Calculated properties

K2SCl4Br2 (I4/mmm)
functional: r2SCAN
mean electron mass: 0.45 electron masses

Ba4GeBr10 (I4/m, #87)
functional: PBEsol
mean electron mass: 1.30 electron masses

BaMgAg2As2O8 (P-3, #147)
functional: HSE06
mean electron mass: 0.36 electron masses

KCu2AsO4 (I222, #23)
functional: PBEsol+U+D3(BJ)
mean electron mass: 0.50 electron masses

Al2SnTe (I-42d, #122)
functional: LAK
remark: doubtful
mean electron mass: 0.19 electron masses

Si4H8N2S2 (C2/c, #15), under biaxial strain of -1% in the (100) plane
functional: r²SCAN+rVV10
mean electron mass: 1.32 electron masses

Li2SrSe2 (P-3m1, #164)
functional: WC
mean electron mass: 0.61 electron masses

C4H6N6O3 (C2/c, #15), under biaxial strain of -2.4% in the (001) plane
functional: rVV10
remark: doubtful
mean electron mass: 8.47 electron masses